At the r2SCAN meta-GGA level, tetragonal CaGaN in P4/nmm shows a width of the spectral range with hyperbolic behavior of 0.70 eV, a chroma C* of 18, a color coordinate L* of 64, an a* of 12, a b* color value (+ yellow, − blue) of 13 and a lowest plasma energy ħω_p over all polarisations of 1.92 eV.
According to r2SCAN+U, the (10-14) face of rhombohedral WO3 in R3 has a γ_surf of 0.6 J/m2.